DFT results

Ru(0001), with a quarter layer of O in hcp hollows (2×2), C atom (bonded to 2 H, C and Ga; one of 3 alike) of intact adsorbed GaEt3, coverage 0.99 per nm² | PBEsol ΔSCF on r2SCAN+rVV10 geometries (remark: not checked against measurements; at best metastable, as a reacted form is lower) | core-level C 1s binding-energy shift (relative to C bonded to 2 H, C and Ga in gaseous GaEt3, after adding the adsorbate-free surface's work function): -1.03 eV
hydroxylated monoclinic HfO2(-111) surface (2.3 terminal OH/nm², 2.3 bridging OH/nm²), C atom (bonded to 2 C and Si) of intact adsorbed SiPh(OMe)3, coverage 0.76 × 10¹⁴ cm⁻² | HSE06 ΔSCF on r2SCAN+rVV10 geometries (remark: not checked against measurements) | core-level C 1s binding-energy shift (relative to C bonded to 2 C and Si in gaseous SiPh(OMe)3): -0.87 eV
clean Mo(110) surface, C atom (bonded to H, 2 C and Ru; one of 3 alike) of intact adsorbed (2,4-dimethylpentadienyl)(ethylcyclopentadienyl)ruthenium, coverage 0.89 × 10¹⁴ cm⁻² | PBEsol ΔSCF on r2SCAN+rVV10 geometries (remark: not checked against measurements; partly dissociated, with a bond stretched by over 18%) | core-level C 1s binding-energy shift (relative to C bonded to H, 2 C and Ru in gaseous Ru(EtCp)(dmpd), 1.43, 1.43 and 2.22 Å from its heavy neighbours, after adding the adsorbate-free surface's work function): -0.84 eV
clean Ir(111) surface, C atom (in C6H5CoO; bonded to O and Co, and to Ir of the surface) of the adsorbed product of the step CoCp(CO)2 → Co(C5H5)(CO)* + CO*, coverage 0.98 × 10¹⁴ cm⁻² | r2SCAN ΔSCF on r2SCAN+rVV10 geometries (remark: not checked against measurements; the product may have lower forms) | core-level C 1s binding-energy shift (relative to C bonded to O and Co in gaseous CoCp(CO)2, after adding the adsorbate-free surface's work function): -1.62 eV | initial-state part of the C 1s shift (relative to C bonded to O and Co in gaseous CoCp(CO)2, after adding the adsorbate-free surface's work function): 1.23 eV | final-state (screening) part of the C 1s shift (relative to C bonded to O and Co in gaseous CoCp(CO)2, after adding the adsorbate-free surface's work function): -2.85 eV
clean Rh(111) surface, C atom (bonded to 3 H and Al, and to Rh of the surface) of intact adsorbed AlMeCl2, coverage 1.01 × 10¹⁴ cm⁻² | r2SCAN ΔSCF on r2SCAN+rVV10 geometries (remark: not checked against measurements) | core-level C 1s binding-energy shift (relative to C bonded to 3 H and Al in gaseous AlMeCl2, after adding the adsorbate-free surface's work function): -1.67 eV | initial-state part of the C 1s shift (relative to C bonded to 3 H and Al in gaseous AlMeCl2, after adding the adsorbate-free surface's work function): 1.38 eV | final-state (screening) part of the C 1s shift (relative to C bonded to 3 H and Al in gaseous AlMeCl2, after adding the adsorbate-free surface's work function): -3.05 eV
TiN(111) slab capped by a complete O plane in place of the next N plane, with one O–H bond per three capping O atoms, C atom (in C8H27MoN4; bonded to 3 H and N; one of 8 alike) of reacted Mo(NMe2)4 (turned into C8H27MoN4 (with H3 from the slab, on O)), coverage 1.08 × 10¹⁴ cm⁻² | r2SCAN ΔSCF on r2SCAN+rVV10 geometries (remark: not checked against measurements; an idealized termination; other products may be lower; the hole is probably overscreened in this small cell) | core-level C 1s binding-energy shift (relative to C bonded to 3 H and N in gaseous Mo(NMe2)4, after adding the adsorbate-free surface's work function): -0.75 eV | final-state (screening) part of the C 1s shift (relative to C bonded to 3 H and N in gaseous Mo(NMe2)4, after adding the adsorbate-free surface's work function): -1.55 eV
OH-terminated α-cristobalite SiO2(101) bearing 4.9 single Si–OH groups per square nanometer, C atom (bonded to 3 H and Al; one of 2 alike) of intact adsorbed AlHMe2, coverage 0.61 × 10¹⁴ cm⁻² | HSE06 ΔSCF on r2SCAN+rVV10 geometries (remark: not checked against measurements) | core-level C 1s binding-energy shift (relative to C bonded to 3 H and Al in gaseous AlHMe2): -1.02 eV
Si(111), with one H on each top Si atom, C atom (in C5H9O2; bonded to H, O and 2 C) of reacted acetylacetone (enol) (turned into C5H9O2 (with H from the slab, on Si)), coverage 0.87 per nm² | r2SCAN ΔSCF on r2SCAN+rVV10 geometries (remark: not checked against measurements; other products may be lower) | core-level C 1s binding-energy shift (relative to C bonded to O and 2 C in gaseous Hacac, 1.25, 1.43 and 1.50 Å from its heavy neighbours): -1.80 eV | initial-state part of the C 1s shift (relative to C bonded to O and 2 C in gaseous Hacac, 1.25, 1.43 and 1.50 Å from its heavy neighbours): -0.28 eV | final-state (screening) part of the C 1s shift (relative to C bonded to O and 2 C in gaseous Hacac, 1.25, 1.43 and 1.50 Å from its heavy neighbours): -1.52 eV
clean AlN(10-10) slab, C atom (in C3H9Si; bonded to 3 H and Si, and to Al of the surface) of the adsorbed product of the step SiMe3(NMe2) → SiMe3* + NMe2*, coverage 1.08 × 10¹⁴ cm⁻² | PBEsol ΔSCF on r2SCAN+rVV10 geometries (remark: not checked against measurements; the product may have lower forms) | core-level C 1s binding-energy shift (relative to C bonded to 3 H and Si in gaseous SiMe3(NMe2)): -0.06 eV
bare MgO(100), C atom (bonded to 3 H and N; one of 2 alike) of intact adsorbed SiMe3(NMe2), coverage 0.71 per nm² | r2SCAN ΔSCF on r2SCAN+rVV10 geometries (remark: not checked against measurements) | core-level C 1s binding-energy shift (relative to C bonded to 3 H and N in gaseous SiMe3(NMe2)): -0.56 eV | initial-state part of the C 1s shift (relative to C bonded to 3 H and N in gaseous SiMe3(NMe2)): 0.52 eV | final-state (screening) part of the C 1s shift (relative to C bonded to 3 H and N in gaseous SiMe3(NMe2)): -1.08 eV
SiO2 on the {0001} faces of 4H-SiC (structural model 4), C atom (bonded to 3 Si at 1.78 to 1.79 Å; 2.1 Å from the defect's centre; 6.0 Å into the 4H-SiC from the interface at the C face (000-1) of 4H-SiC) at a Si vacancy (charge -3; spin moment 1 μB; 3.9 Å into the 4H-SiC from the interface at the C face (000-1) of 4H-SiC) in a stack | r2SCAN ΔSCF on HSE06 geometries (remark: atoms' shifts narrowly missed their lab check; one small model of the interface; the mean of any spin-split line) | core-level C 1s binding-energy shift (relative to the same atom without the defect): -3.00 eV
clean Co(0001) surface, C atom (in C2H5S; bonded to 2 H, C and S) of the adsorbed product of the step EtSH → SEt* + H* (EtSH dissociates at a bond to H), coverage 1.19 × 10¹⁴ cm⁻² | RPBE ΔSCF on r2SCAN+rVV10 geometries (remark: not checked against measurements; the product may have lower forms) | core-level C 1s binding-energy shift (relative to C bonded to 2 H, C and S in gaseous EtSH, after adding the adsorbate-free surface's work function): -1.89 eV
bare RuAl(110), C atom (in C8H12Pt; bonded to H, 2 C and Pt) of reacted Pt(MeCp)Me3 (split into C8H12Pt (on Al and Ru), CH3 (on Al and Ru) and H (on Ru)), coverage 1.00 per nm² | RPBE ΔSCF on r2SCAN+rVV10 geometries (remark: not checked against measurements; other products may be lower) | core-level C 1s binding-energy shift (relative to C bonded to H, 2 C and Pt in gaseous Pt(MeCp)Me3, 1.41, 1.43 and 2.33 Å from its heavy neighbours, after adding the adsorbate-free surface's work function): -1.55 eV
diamond (C), pair made of a hydrogen interstitial and a native carbon interstitial, charge +1, atom: C with 1 H at 1.01 Å and 3 C at 1.30 to 1.45 Å, part of the defect | HSE06 ΔSCF on r2SCAN geometries (remark: such values missed their lab check; it made C-H's shift too negative) | core-level C 1s binding-energy shift (relative to the perfect crystal): -0.78 eV
amorphous Si3N4 with 4.3 NH2 and 4.3 NH per nm², C atom (in C2H4O; bonded to H, O and C, and to N of the surface) of reacted MeCHO (inserted into a surface Si-N bond), coverage 0.86 per nm² | r2SCAN ΔSCF on r2SCAN+rVV10 geometries (remark: not checked against measurements; one small patch, and a learned potential made the glass; the surface is metastable, as it has a lower form; other products may be lower) | core-level C 1s binding-energy shift (relative to C bonded to H, O and C in gaseous MeCHO): -2.98 eV | initial-state part of the C 1s shift (relative to C bonded to H, O and C in gaseous MeCHO): -0.99 eV | final-state (screening) part of the C 1s shift (relative to C bonded to H, O and C in gaseous MeCHO): -1.99 eV
amorphous Al2O3 with 7.2 OH per nm², C atom (in a molecule with no bond to the surface; bonded to H and 2 C; one of 2 alike) of intact adsorbed pyrrole, coverage 0.90 per nm² | HSE06 ΔSCF on r2SCAN+rVV10 geometries (remark: not checked against measurements; one small patch, and a learned potential made the glass; the surface is metastable, as it has a lower form; a bond of the surface opens) | core-level C 1s binding-energy shift (relative to C bonded to H and 2 C in gaseous pyrrole): -0.77 eV
bare Cu(111), C atom (bonded to H and 2 N; C-N 1.33 to 1.35 Å) of intact adsorbed 1,2,4-triazole, coverage 1.14 per nm² | RPBE ΔSCF on r2SCAN+rVV10 geometries (remark: not checked against measurements) | core-level C 1s binding-energy shift (relative to C bonded to H and 2 N in gaseous triazole, 1.32 and 1.36 Å from its heavy neighbours, after adding the adsorbate-free surface's work function): -1.37 eV
clean monoclinic ZrO2(-111) slab, C atom (bonded to O and 2 C) of intact adsorbed acetylacetone (enol), coverage 0.75 × 10¹⁴ cm⁻² | HSE06 ΔSCF on r2SCAN+rVV10 geometries (remark: not checked against measurements; at best metastable, as a reacted form is lower) | core-level C 1s binding-energy shift (relative to C bonded to O and 2 C in gaseous Hacac, 1.25, 1.43 and 1.50 Å from its heavy neighbours): -1.88 eV